Calculated properties

- Cr2Nb4Si5 in Ibam: GGA-PBE formation energy -0.52 eV per atom
- SnZnSe2 in P-6m2: rev-vdW-DF2 formation energy -0.37 eV per atom
- InGa3O6 in R3: DFT-LDA (remark: doubtful: it includes the strain energy of another functional's geometry) formation energy -2.03 eV per atom
- BiSb2Se3 in P3m1: PBE+D3(BJ) formation energy -0.28 eV per atom
- AuCdSn8 in C222: GGA-PBEsol formation energy -0.05 eV per atom
- Hf2NO in R-3m: DFT-LDA formation energy -2.55 eV per atom
- CdSnS3 in R32: DFT-LDA (remark: doubtful: it includes the strain energy of another functional's geometry) formation energy -0.49 eV per atom
- LiAg2Sn in Pm-3m: r²SCAN formation energy -0.12 eV per atom